{"formula": "Ca₂Fe₆P₅", "sg": "I4/mmm, No. 139", "xc": "PBE", "heat of formation [eV per atom]": -0.72}
{"formula": "In₃GaP₂As₂", "sg": "Pmm2, No. 25", "xc": "LAK", "heat of formation [eV per atom]": -0.45}